DFT results

At the PET-OMat-S+D3(BJ) (machine-learned potential) level, BCl3 (P63/m) (at 8 GPa) shows a V/N of 18.1 Å^3/atom. At the SOGGA level, orthorhombic manganese aluminum germanide (Pmmn) (spins up-down-up-down) (remark: doubtful: it includes the strain energy of another functional's geometry) shows a relative total energy (ferromagnetic start = 0) of 184.2 meV per Mn atom.